With PET-OMAD-S (machine-learned potential), we obtain for rhombohedral ordered Sc0.5In0.5N (space group R-3m, no. 166) a G_VRH of 102.8 GPa, an E_Hill of 258.6 GPa, an elastic stiffness coefficient c11 of 353.4 GPa, an elastic stiffness coefficient c12 of 110.0 GPa, an elastic stiffness coefficient c13 of 87.64 GPa and an elastic stiffness coefficient c33 of 328.9 GPa. With PET-MAD-S 1.6 (machine-learned potential), we obtain for rhombohedral BaPdAlIn intermetallic (space group R3m, no. 160) a G_VRH of 21.74 GPa, an E_Hill of 57.21 GPa, an elastic stiffness coefficient c11 of 93.30 GPa, an elastic stiffness coefficient c12 of 42.39 GPa, an elastic stiffness coefficient c13 of 36.08 GPa and an elastic stiffness coefficient c33 of 61.89 GPa.